Nb$_{2}$Ni [I4/mcm, tetragonal] was studied in PBEsol, where its bulk modulus B equals 208 GPa.